The etch step (*O)3Si(CH3) + HF(g) + HF(g) → (*O)2SiF(CH3) + *OH + HF(g) (HF breaking the Si-O back bond, with a second HF as the proton's relay) on a-SiO2 with 4.1 Si-CH3 groups/nm² (Si site, reactant r(Si-O) = 1.62, 1.64, 1.67 Å and r(Si-C) = 1.85 Å, rupture of the 1.62 Å bond, A_cell = 1.45 nm²) was studied in RPBE//r²SCAN+rVV10 (remark: r2SCAN+rVV10 missed its lab check on barriers; may include the release of crowding strain; one patch of a glass that a learned potential made; one site of one small amorphous model), where its reaction barrier measured from the adsorbed initial state equals 1.01 eV, its E(TS) − E(separated reactants) equals 0.60 eV and its reverse activation energy relative to the adsorbed products equals 0.79 eV.
The reaction Si3H8(g) → SiH(SiH3)2* + H* (dissociative adsorption) at two bonded surface atoms (bare Si and bare Si) on otherwise H-covered Si(110) (1.25 nm² cell) was studied in RPBE//r²SCAN+rVV10 (remark: r2SCAN+rVV10 missed its lab check on barriers), where its activation energy with respect to the adsorbed reactant equals 0.31 eV, its apparent activation energy (TS relative to the separated reactants) equals 0.56 eV, its reverse barrier equals 2.08 eV and its overall reaction barrier, maximum energy rise from any state to a subsequent state equals 0.56 eV.